Calculated properties

SrVI4 (P2/m, No. 10)
functional: PET-OMat-S+D3(BJ) (machine-learned potential)
frequency of the lowest Γ-point optical mode (negative values denote imaginary frequencies): 50.78 cm^-1

LiGe2P3 (Imm2, No. 44)
functional: PET-OMAD-S (machine-learned potential)
frequency of the lowest Γ-point optical mode (negative values denote imaginary frequencies): 95.83 cm^-1

K2Li2TiSe4 (C222, No. 21)
functional: SevenNet-l3i5+D3(BJ) (machine-learned potential)
frequency of the lowest Γ-point optical mode (negative values denote imaginary frequencies): 42.59 cm^-1

GeBi2S2Te2 (Imm2, No. 44)
functional: PET-OMAD-S (machine-learned potential)
frequency of the lowest Γ-point optical mode (negative values denote imaginary frequencies): -117.4 cm^-1

NaIn4I5 (R-3m, No. 166)
functional: GGA-PBEsol
frequency of the lowest Γ-point optical mode (negative values denote imaginary frequencies): 25.46 cm^-1

MgZr3As (Pm-3m, No. 221)
functional: GGA-PBEsol
frequency of the lowest Γ-point optical mode (negative values denote imaginary frequencies): -69.47 cm^-1

Re5Ga (Cmmm, No. 65)
functional: MACE-MPA-0 (machine-learned potential)
frequency of the lowest Γ-point optical mode (negative values denote imaginary frequencies): -30.32 cm^-1

La4RhAu2In (R-3m, No. 166)
functional: MACE-MPA-0 (machine-learned potential)
frequency of the lowest Γ-point optical mode (negative values denote imaginary frequencies): 10.14 cm^-1

LaZnAg3Si2 (Amm2, No. 38)
functional: SevenNet-l3i5 (machine-learned potential)
frequency of the lowest Γ-point optical mode (negative values denote imaginary frequencies): 61.27 cm^-1

Ce2MnCuSi4 (Amm2, No. 38)
functional: PET-OMat-S (machine-learned potential)
frequency of the lowest Γ-point optical mode (negative values denote imaginary frequencies): 62.17 cm^-1

YRh2B2C (I4/mmm)
functional: HSE
frequency of the lowest Γ-point optical mode (negative values denote imaginary frequencies): 109.7 cm^-1

Ca2ZnO3 (Immm)
functional: MACE-MPA-0 (machine-learned potential)
frequency of the lowest Γ-point optical mode (negative values denote imaginary frequencies): -120.8 cm^-1